{"compound": "wurtzite BeO", "system": "Bi on the Be site (Bi_Be)", "method": "HSE06", "remark": "spin-orbit coupling matters here, and is left out; an unsure finite-size correction; the host's gap may be too narrow", "(5-/3-) level relative to the valence band maximum [eV]": 9.03, "(5-/3-) level's depth below the conduction band minimum [eV]": 0.53}
{"compound": "monoclinic HfO2", "space_group": "P2_1/c, No. 14", "system": "W interstitial (W_i), net spin 1 μB at charge +5 and 0 μB at charge +4", "method": "r2SCAN", "remark": "the spin is unsure; an unsure charge correction; this method missed its lab check", "(4+/5+) level relative to the valence band maximum [eV]": 1.23, "(4+/5+) level's depth below the conduction band minimum [eV]": 3.36}
{"compound": "cubic diamond (C)", "system": "complex of the vacancy and substitutional Be (V_C–Be_C), net spin 1 μB at charge +1 and 0 μB at charge 0", "method": "DD-r2SCAN", "(0/+) level relative to the valence band maximum [eV]": 0.12, "(0/+) level's depth below the conduction band minimum [eV]": 5.46}
{"compound": "HfZrO4", "space_group": "Pc, No. 7", "system": "complex of W on the Hf site and Si on the Hf site (W_Hf–Si_Hf), an ordered alloy, in its lowest form at each charge", "method": "r2SCAN", "remark": "not checked against measurements", "(+/2+) level relative to the valence band maximum [eV]": 2.67, "pressure coefficient of the (+2/+1) charge transition level with respect to the valence band edge [meV/GPa]": 11, "pressure coefficient of the depth of the (+2/+1) charge transition level below the conduction band edge [meV/GPa]": 2}